Within scalar-relativistic r2SCAN, the Sb–Ir pair (neutral atoms, isolated) (lowest electronic state found, interaction energy divided by the bare nuclear Coulomb repulsion) (remark: not checked against measurements) is found to have a Coulomb screening factor for atoms 0.4 Å apart of 0.0601, a Coulomb screening factor for atoms 0.45 Å apart of 0.0470, a Coulomb screening factor for atoms 0.5 Å apart of 0.0375, a Coulomb screening factor for atoms 0.6 Å apart of 0.0249, a Coulomb screening factor for atoms 0.7 Å apart of 0.0167 and a Coulomb screening factor for atoms 0.8 Å apart of 0.0113. Within scalar-relativistic r2SCAN, an isolated pair of neutral Ne and K atoms (lowest electronic state found, the interaction energy over the bare nuclei's repulsion) (remark: not checked against measurements) is found to have a Coulomb screening factor for atoms 1.5 Å apart of 0.00453, a Coulomb screening factor for atoms 1.6 Å apart of 0.00324, a Coulomb screening factor for atoms 1.8 Å apart of 0.00160, a Coulomb screening factor for atoms 2 Å apart of 0.000774, a Coulomb screening factor for atoms 2.2 Å apart of 0.000374 and a Coulomb screening factor for atoms 2.4 Å apart of 0.000189. the Rb–Rh pair (neutral atoms, isolated) (lowest electronic state found, interaction energy divided by the bare nuclear Coulomb repulsion) was studied in scalar-relativistic r2SCAN (remark: not checked against measurements), where its Coulomb screening factor for atoms 2.2 Å apart equals -5.17e-05. the B–Re pair (neutral atoms, isolated) (lowest electronic state found, interaction energy divided by the bare nuclear Coulomb repulsion) was studied in scalar-relativistic r2SCAN (remark: not checked against measurements; lacks spin-orbit coupling, which matters here), where its Coulomb screening factor for atoms 1.3 Å apart equals 0.00122, its Coulomb screening factor for atoms 1.4 Å apart equals 0.000257, its Coulomb screening factor for atoms 1.5 Å apart equals -0.000415 and its Coulomb screening factor for atoms 1.6 Å apart equals -0.000861. Within scalar-relativistic r2SCAN, an isolated pair of neutral V and Lu atoms (lowest electronic state found, the interaction energy over the bare nuclei's repulsion) (remark: not checked against measurements) is found to have a Coulomb screening factor for atoms 0.7 Å apart of 0.0184, a Coulomb screening factor for atoms 0.8 Å apart of 0.0120 and a Coulomb screening factor for atoms 0.9 Å apart of 0.00784. the N–In pair (neutral atoms, isolated) (lowest electronic state found, interaction energy divided by the bare nuclear Coulomb repulsion) was studied in scalar-relativistic r2SCAN (remark: not checked against measurements), where its Coulomb screening factor for atoms 1 Å apart equals 0.0106, its Coulomb screening factor for atoms 1.1 Å apart equals 0.00722, its Coulomb screening factor for atoms 1.2 Å apart equals 0.00478, its Coulomb screening factor for atoms 1.3 Å apart equals 0.00302, its Coulomb screening factor for atoms 1.4 Å apart equals 0.00178 and its Coulomb screening factor for atoms 1.5 Å apart equals 0.000938. the He–Ag pair (neutral atoms, isolated) (lowest electronic state found, interaction energy divided by the bare nuclear Coulomb repulsion) was studied in scalar-relativistic r2SCAN (remark: not checked against measurements), where its Coulomb screening factor for atoms 0.7 Å apart equals 0.0366, its Coulomb screening factor for atoms 0.8 Å apart equals 0.0260, its Coulomb screening factor for atoms 0.9 Å apart equals 0.0184, its Coulomb screening factor for atoms 1 Å apart equals 0.0130, its Coulomb screening factor for atoms 1.1 Å apart equals 0.00908 and its Coulomb screening factor for atoms 1.2 Å apart equals 0.00636. Within scalar-relativistic r2SCAN, the B–Rh pair (neutral atoms, isolated) (lowest electronic state found, interaction energy divided by the bare nuclear Coulomb repulsion) (remark: not checked against measurements) is found to have a Coulomb screening factor for atoms 0.4 Å apart of 0.109, a Coulomb screening factor for atoms 0.45 Å apart of 0.0886, a Coulomb screening factor for atoms 0.5 Å apart of 0.0728, a Coulomb screening factor for atoms 0.6 Å apart of 0.0501, a Coulomb screening factor for atoms 0.7 Å apart of 0.0341 and a Coulomb screening factor for atoms 0.8 Å apart of 0.0222. the Ni–Sb pair (neutral atoms, isolated) (lowest electronic state found, interaction energy divided by the bare nuclear Coulomb repulsion) was studied in scalar-relativistic r2SCAN (remark: not checked against measurements), where its Coulomb screening factor for atoms 2.2 Å apart equals -0.000219. an isolated pair of neutral S and Sr atoms (lowest electronic state found, the interaction energy over the bare nuclei's repulsion) was studied in scalar-relativistic r2SCAN (remark: not checked against measurements), where its Coulomb screening factor for atoms 0.2 Å apart equals 0.255, its Coulomb screening factor for atoms 0.25 Å apart equals 0.195, its Coulomb screening factor for atoms 0.3 Å apart equals 0.153, its Coulomb screening factor for atoms 0.35 Å apart equals 0.123, its Coulomb screening factor for atoms 0.4 Å apart equals 0.102 and its Coulomb screening factor for atoms 0.45 Å apart equals 0.0839. Within scalar-relativistic r2SCAN, the Te–W pair (neutral atoms, isolated) (lowest electronic state found, interaction energy divided by the bare nuclear Coulomb repulsion) (remark: not checked against measurements; lacks spin-orbit coupling, which matters here) is found to have a Coulomb screening factor for atoms 1.8 Å apart of 0.000244, a Coulomb screening factor for atoms 2 Å apart of 2.3e-05, a Coulomb screening factor for atoms 2.2 Å apart of -8.89e-05 and a Coulomb screening factor for atoms 2.4 Å apart of -0.000136. Within scalar-relativistic r2SCAN, the Ne–Cu pair (neutral atoms, isolated) (lowest electronic state found, interaction energy divided by the bare nuclear Coulomb repulsion) (remark: not checked against measurements) is found to have a Coulomb screening factor for atoms 1 Å apart of 0.0103, a Coulomb screening factor for atoms 1.1 Å apart of 0.00677, a Coulomb screening factor for atoms 1.2 Å apart of 0.00439, a Coulomb screening factor for atoms 1.3 Å apart of 0.00285, a Coulomb screening factor for atoms 1.4 Å apart of 0.00185 and a Coulomb screening factor for atoms 1.5 Å apart of 0.00122. Within scalar-relativistic r2SCAN, a neutral Co atom interacting with a second neutral Co atom in vacuum (lowest electronic state found, interaction energy divided by the bare nuclear Coulomb repulsion) (remark: not checked against measurements; r2SCAN's free Co atom has a configuration that isn't the lowest in CCSD(T)) is found to have a Coulomb screening factor for atoms 0.8 Å apart of 0.0141, a Coulomb screening factor for atoms 0.9 Å apart of 0.00926, a Coulomb screening factor for atoms 1 Å apart of 0.00604, a Coulomb screening factor for atoms 1.1 Å apart of 0.00384, a Coulomb screening factor for atoms 1.2 Å apart of 0.00240 and a Coulomb screening factor for atoms 1.3 Å apart of 0.00144. Within scalar-relativistic r2SCAN, the Mg–Kr pair (neutral atoms, isolated) (lowest electronic state found, interaction energy divided by the bare nuclear Coulomb repulsion) (remark: not checked against measurements) is found to have a Coulomb screening factor for atoms 0.5 Å apart of 0.0729, a Coulomb screening factor for atoms 0.6 Å apart of 0.0511, a Coulomb screening factor for atoms 0.7 Å apart of 0.0352, a Coulomb screening factor for atoms 0.8 Å apart of 0.0250, a Coulomb screening factor for atoms 0.9 Å apart of 0.0185 and a Coulomb screening factor for atoms 1 Å apart of 0.0142. an isolated pair of neutral Na and Ni atoms (lowest electronic state found, the interaction energy over the bare nuclei's repulsion) was studied in scalar-relativistic r2SCAN (remark: not checked against measurements), where its Coulomb screening factor for atoms 0.45 Å apart equals 0.0834, its Coulomb screening factor for atoms 0.5 Å apart equals 0.0675, its Coulomb screening factor for atoms 0.6 Å apart equals 0.0460, its Coulomb screening factor for atoms 0.7 Å apart equals 0.0325, its Coulomb screening factor for atoms 0.8 Å apart equals 0.0230 and its Coulomb screening factor for atoms 0.9 Å apart equals 0.0158. the Be–Ar pair (neutral atoms, isolated) (lowest electronic state found, interaction energy divided by the bare nuclear Coulomb repulsion) was studied in scalar-relativistic r2SCAN (remark: not checked against measurements), where its Coulomb screening factor for atoms 0.07 Å apart equals 0.630, its Coulomb screening factor for atoms 0.1 Å apart equals 0.535, its Coulomb screening factor for atoms 0.125 Å apart equals 0.472, its Coulomb screening factor for atoms 0.15 Å apart equals 0.421, its Coulomb screening factor for atoms 0.2 Å apart equals 0.344 and its Coulomb screening factor for atoms 0.25 Å apart equals 0.285. the Ca–Sb pair (neutral atoms, isolated) (lowest electronic state found, interaction energy divided by the bare nuclear Coulomb repulsion) was studied in scalar-relativistic r2SCAN (remark: not checked against measurements), where its Coulomb screening factor for atoms 1.2 Å apart equals 0.00655, its Coulomb screening factor for atoms 1.3 Å apart equals 0.00486, its Coulomb screening factor for atoms 1.4 Å apart equals 0.00355, its Coulomb screening factor for atoms 1.5 Å apart equals 0.00259, its Coulomb screening factor for atoms 1.6 Å apart equals 0.00188 and its Coulomb screening factor for atoms 1.8 Å apart equals 0.000965. Within scalar-relativistic r2SCAN, the C–Ti pair (neutral atoms, isolated) (lowest electronic state found, interaction energy divided by the bare nuclear Coulomb repulsion) (remark: not checked against measurements) is found to have a Coulomb screening factor for atoms 0.1 Å apart of 0.510, a Coulomb screening factor for atoms 0.125 Å apart of 0.447, a Coulomb screening factor for atoms 0.15 Å apart of 0.396, a Coulomb screening factor for atoms 0.2 Å apart of 0.311, a Coulomb screening factor for atoms 0.25 Å apart of 0.243 and a Coulomb screening factor for atoms 0.3 Å apart of 0.192. the K–Br pair (neutral atoms, isolated) (lowest electronic state found, interaction energy divided by the bare nuclear Coulomb repulsion) was studied in scalar-relativistic r2SCAN (remark: not checked against measurements), where its Coulomb screening factor for atoms 0.5 Å apart equals 0.0651, its Coulomb screening factor for atoms 0.6 Å apart equals 0.0441, its Coulomb screening factor for atoms 0.7 Å apart equals 0.0318, its Coulomb screening factor for atoms 0.8 Å apart equals 0.0238, its Coulomb screening factor for atoms 0.9 Å apart equals 0.0179 and its Coulomb screening factor for atoms 1 Å apart equals 0.0134. an isolated pair of neutral Rb and Sr atoms (lowest electronic state found, the interaction energy over the bare nuclei's repulsion) was studied in scalar-relativistic r2SCAN (remark: not checked against measurements), where its Coulomb screening factor for atoms 3.5 Å apart equals 5.05e-05, its Coulomb screening factor for atoms 3.75 Å apart equals 6.86e-06 and its Coulomb screening factor for atoms 4 Å apart equals -2.32e-05. the Cu–Sr pair (neutral atoms, isolated) (lowest electronic state found, interaction energy divided by the bare nuclear Coulomb repulsion) was studied in scalar-relativistic r2SCAN (remark: not checked against measurements), where its Coulomb screening factor for atoms 0.25 Å apart equals 0.176, its Coulomb screening factor for atoms 0.3 Å apart equals 0.137, its Coulomb screening factor for atoms 0.35 Å apart equals 0.106, its Coulomb screening factor for atoms 0.4 Å apart equals 0.0848, its Coulomb screening factor for atoms 0.45 Å apart equals 0.0683 and its Coulomb screening factor for atoms 0.5 Å apart equals 0.0553. the K–Zr pair (neutral atoms, isolated) (lowest electronic state found, interaction energy divided by the bare nuclear Coulomb repulsion) was studied in scalar-relativistic r2SCAN (remark: not checked against measurements; r2SCAN's free Zr atom has a configuration that isn't the lowest in CCSD(T)), where its Coulomb screening factor for atoms 1.6 Å apart equals 0.00202, its Coulomb screening factor for atoms 1.8 Å apart equals 0.00105, its Coulomb screening factor for atoms 2 Å apart equals 0.000530, its Coulomb screening factor for atoms 2.2 Å apart equals 0.000262, its Coulomb screening factor for atoms 2.4 Å apart equals 0.000112 and its Coulomb screening factor for atoms 2.6 Å apart equals 9.56e-06. an isolated pair of neutral O and Na atoms (lowest electronic state found, the interaction energy over the bare nuclei's repulsion) was studied in scalar-relativistic r2SCAN (remark: not checked against measurements), where its Coulomb screening factor for atoms 0.07 Å apart equals 0.630, its Coulomb screening factor for atoms 0.1 Å apart equals 0.534, its Coulomb screening factor for atoms 0.125 Å apart equals 0.468, its Coulomb screening factor for atoms 0.15 Å apart equals 0.414, its Coulomb screening factor for atoms 0.2 Å apart equals 0.334 and its Coulomb screening factor for atoms 0.25 Å apart equals 0.274. the Kr–Mo pair (neutral atoms, isolated) (lowest electronic state found, interaction energy divided by the bare nuclear Coulomb repulsion) was studied in scalar-relativistic r2SCAN (remark: not checked against measurements), where its Coulomb screening factor for atoms 2.2 Å apart equals 0.000232, its Coulomb screening factor for atoms 2.4 Å apart equals 0.000126, its Coulomb screening factor for atoms 2.6 Å apart equals 6.85e-05, its Coulomb screening factor for atoms 2.8 Å apart equals 3.72e-05, its Coulomb screening factor for atoms 3 Å apart equals 1.96e-05 and its Coulomb screening factor for atoms 3.25 Å apart equals 7.73e-06. Within scalar-relativistic r2SCAN, the Ni–Zn pair (neutral atoms, isolated) (lowest electronic state found, interaction energy divided by the bare nuclear Coulomb repulsion) (remark: not checked against measurements) is found to have a Coulomb screening factor for atoms 0.6 Å apart of 0.0343, a Coulomb screening factor for atoms 0.7 Å apart of 0.0237, a Coulomb screening factor for atoms 0.8 Å apart of 0.0163, a Coulomb screening factor for atoms 0.9 Å apart of 0.0110, a Coulomb screening factor for atoms 1 Å apart of 0.00746 and a Coulomb screening factor for atoms 1.1 Å apart of 0.00505. Within scalar-relativistic r2SCAN, the Kr–Cd pair (neutral atoms, isolated) (lowest electronic state found, interaction energy divided by the bare nuclear Coulomb repulsion) (remark: not checked against measurements) is found to have a Coulomb screening factor for atoms 0.3 Å apart of 0.125, a Coulomb screening factor for atoms 0.35 Å apart of 0.0988, a Coulomb screening factor for atoms 0.4 Å apart of 0.0801, a Coulomb screening factor for atoms 0.45 Å apart of 0.0634, a Coulomb screening factor for atoms 0.5 Å apart of 0.0508 and a Coulomb screening factor for atoms 0.6 Å apart of 0.0345. the Mo–La pair (neutral atoms, isolated) (lowest electronic state found, interaction energy divided by the bare nuclear Coulomb repulsion) was studied in scalar-relativistic r2SCAN (remark: not checked against measurements; r2SCAN's free La atom has a configuration that isn't the lowest in CCSD(T)), where its Coulomb screening factor for atoms 1.8 Å apart equals 0.000105, its Coulomb screening factor for atoms 2 Å apart equals -9.25e-05 and its Coulomb screening factor for atoms 2.2 Å apart equals -0.000159. Within scalar-relativistic r2SCAN, the F–La pair (neutral atoms, isolated) (lowest electronic state found, interaction energy divided by the bare nuclear Coulomb repulsion) (remark: not checked against measurements; r2SCAN's free La atom has a configuration that isn't the lowest in CCSD(T)) is found to have a Coulomb screening factor for atoms 0.8 Å apart of 0.0215, a Coulomb screening factor for atoms 0.9 Å apart of 0.0141, a Coulomb screening factor for atoms 1 Å apart of 0.00899, a Coulomb screening factor for atoms 1.1 Å apart of 0.00558, a Coulomb screening factor for atoms 1.2 Å apart of 0.00331 and a Coulomb screening factor for atoms 1.3 Å apart of 0.00176. Within scalar-relativistic r2SCAN, the Zr–Nb pair (neutral atoms, isolated) (lowest electronic state found, interaction energy divided by the bare nuclear Coulomb repulsion) (remark: not checked against measurements) is found to have a Coulomb screening factor for atoms 0.3 Å apart of 0.127, a Coulomb screening factor for atoms 0.35 Å apart of 0.0997, a Coulomb screening factor for atoms 0.4 Å apart of 0.0810, a Coulomb screening factor for atoms 0.45 Å apart of 0.0647, a Coulomb screening factor for atoms 0.5 Å apart of 0.0513 and a Coulomb screening factor for atoms 0.6 Å apart of 0.0341. Within scalar-relativistic r2SCAN, an isolated pair of neutral Si and Rh atoms (lowest electronic state found, the interaction energy over the bare nuclei's repulsion) (remark: not checked against measurements) is found to have a Coulomb screening factor for atoms 0.2 Å apart of 0.249, a Coulomb screening factor for atoms 0.25 Å apart of 0.191, a Coulomb screening factor for atoms 0.3 Å apart of 0.151, a Coulomb screening factor for atoms 0.35 Å apart of 0.122, a Coulomb screening factor for atoms 0.4 Å apart of 0.0995 and a Coulomb screening factor for atoms 0.45 Å apart of 0.0800. the Si–S pair (neutral atoms, isolated) (lowest electronic state found, interaction energy divided by the bare nuclear Coulomb repulsion) was studied in scalar-relativistic r2SCAN (remark: not checked against measurements), where its Coulomb screening factor for atoms 0.9 Å apart equals 0.0252, its Coulomb screening factor for atoms 1 Å apart equals 0.0188, its Coulomb screening factor for atoms 1.1 Å apart equals 0.0134, its Coulomb screening factor for atoms 1.2 Å apart equals 0.00868, its Coulomb screening factor for atoms 1.3 Å apart equals 0.00489 and its Coulomb screening factor for atoms 1.4 Å apart equals 0.00199. Within scalar-relativistic r2SCAN, the Cu–Rb pair (neutral atoms, isolated) (lowest electronic state found, interaction energy divided by the bare nuclear Coulomb repulsion) (remark: not checked against measurements) is found to have a Coulomb screening factor for atoms 0.25 Å apart of 0.176, a Coulomb screening factor for atoms 0.3 Å apart of 0.138, a Coulomb screening factor for atoms 0.35 Å apart of 0.107, a Coulomb screening factor for atoms 0.4 Å apart of 0.0849, a Coulomb screening factor for atoms 0.45 Å apart of 0.0686 and a Coulomb screening factor for atoms 0.5 Å apart of 0.0555.